Computed values

Formula	Case	Functional	Remark	Vacuum-aligned highest occupied level of the slab [eV]	Conduction-band edge of the slab with respect to the vacuum level [eV]
non-crystalline HfO$_2$ with 6.7 surface OH groups per square nanometer	inhibitor layer of 1-octanethiol (bound by OctSH + OH* → C8H17S* + H2O), inhibitor coverage 0.8 nm⁻² (molecules), 1.19 nm² cell	r2SCAN+rVV10	one patch of a glass that a learned potential made	-5.84	-1.56